Calculated properties

| Formula | Functional | Remark | Result |
|---|---|---|---|
| Si–Se–S glass (38 at.% Si, 29 at.% Se and 33 at.% S) | DFT (r2SCAN) | a learned potential made the glass | static dielectric constant 5.71 |
| Al₀.₆Mg₀.₁₉Si₀.₁₅Ti₀.₀₆O₁.₅₁ glass | a learned potential | - | density 2.845 g/cm³; number density 82.62 atoms/nm³; mean coordination of the cations 4.464 |
| C-Si-N glass (6 at.% Si and 5 at.% N, balance C, ρ = 3.321 g/cm³) | r2SCAN+rVV10 | a learned potential made the glass | Young's modulus 714 GPa; mean coordination 3.85; mean bond length 1.576 Å; formation energy 0.565 eV/atom; pressure 12 GPa |
| Si₀.₇B₀.₃O₁.₈₅ glass | r2SCAN+rVV10 | a learned potential made the glass | density 2.128 g/cm³; Young's modulus 52.8 GPa; mean coordination of the cations 3.69; mean bond length 1.558 Å; formation energy -2.85 eV/atom |
| Se₀.₄₇₆S₀.₂₀₄Ge₀.₁₉As₀.₁₃ glass | r2SCAN+D3 | a learned potential made the glass | formation energy -0.138 eV/atom |
| Si₀.₅₆B₀.₃₄P₀.₁O₁.₈₈ glass | r2SCAN+rVV10 | a learned potential made the glass | density 2.061 g/cm³; Young's modulus 43.7 GPa; mean coordination of the cations 3.67; mean bond length 1.541 Å; formation energy -2.75 eV/atom |
| amorphous Ag6Se50Te44 | r2SCAN+rVV10 | a learned potential made the glass | density 5.472 g/cm³; Young's modulus 20.0 GPa; mean coordination 2.51; mean bond length 2.654 Å; formation energy 0.0884 eV/atom |
| Se₀.₄₇Sb₀.₂₆Ge₀.₁₈Te₀.₀₉ glass | r2SCAN with HSE06's shift | a learned potential made the glass | refractive index at 1550 nm 3.496 |